Calculated properties

| Compound | Case | Method | Remark | out-of-plane internal field E_int in the film (positive if parallel to the polarization) [MV/cm] |
|---|---|---|---|---|
| shorted metal-insulator-metal capacitor with VN(001) electrodes and a wurtzite AlN(0001) dielectric | 8 cation layers thick, rock-salt VN strained to match the film, abrupt interfaces, single domain | r2SCAN+rVV10 | not checked against measurements; the electrode is strained by up to 7.3%; an electrode reconstructed; sensitive to spin | 0.7 |